Calculated properties

Crystal & Case & Functional & Remark & Result \\
\hline
β-Si3N4(0001) surface with 6.0 NH2 and 6.0 NH groups per nm² & Si atom (in Cl2Si; bonded to 2 Cl, and to 2 N of the surface) of the adsorbed product of the step N-H* + N-SiCl3* → (N)2SiCl2* + HCl (earlier: SiCl4 binds at N-H and loses Cl as HCl), adsorbed at a surface density of 0.67 × 10¹⁴ per cm² & HSE06 ΔSCF on r²SCAN+rVV10 geometries & its lab check passed, but had no case like this; the product may have lower forms & Si 2p3/2 binding energy (referenced to the vacuum level of the adsorbate-free surface, calibrated to one measured line) 106.48 eV; Si 2p3/2 core-level shift with respect to the substrate line 1.80 eV \\
bare Si(100), with buckled dimers (p(2×2)) & surface Si atom (bonded to 3 Si, and to Si of the adsorbate; 0.4 Å below the adsorbate-free surface's top heavy atom) beside reacted SiH2I2 (split into H2ISi (on Si) and I (on Si)), coverage 0.85 per nm² & r²SCAN ΔSCF on r²SCAN+rVV10 geometries & its lab check passed, but had no case like this; other products may be lower & Si 2p3/2 binding energy (referenced to the vacuum level of the adsorbate-free surface, calibrated to one measured line) 104.64 eV; Si 2p3/2 core-level shift with respect to the substrate line 0.39 eV; initial-state Si 2p3/2 chemical shift referenced to the substrate signal 0.31 eV; relaxation contribution to the Si 2p3/2 chemical shift with respect to the substrate peak 0.08 eV \\
amorphous SiO2 bearing 4.1 OH groups per square nanometer & Si atom (in C3H7Cl2Si; bonded to C and 2 Cl, and to O of the surface) of the adsorbed product of the step O-H* + Si(nPr)Cl3 → O-Si(nPr)Cl2* + HCl, adsorbed at a surface density of 0.69 × 10¹⁴ per cm² & HSE06 ΔSCF on r²SCAN+rVV10 geometries & its lab check passed, but had no case like this; one small patch, and a learned potential made the glass; the surface is metastable, as it has a lower form; the product may have lower forms & Si 2p3/2 binding energy (referenced to the vacuum level of the adsorbate-free surface, calibrated to one measured line) 108.54 eV; Si 2p3/2 core-level shift with respect to the substrate line -0.37 eV \\
clean (010)-oriented NiSi surface (Pnma convention, b shorter than a and c) & Si atom (bonded to 3 H and N) of intact adsorbed trisilylamine, adsorbed at a surface density of 0.89 × 10¹⁴ per cm² & RPBE ΔSCF on r²SCAN+rVV10 geometries & its lab check passed, but had no case like this; the thin slab distorts; the surface is metastable, as it has a lower form; partly dissociated, with a bond stretched by over 18%; at best metastable, as a reacted form is lower & Si 2p3/2 BE (vs. E_F, one-point calibration to experiment) 101.31 eV; Si 2p3/2 core-level shift with respect to the substrate line 1.63 eV \\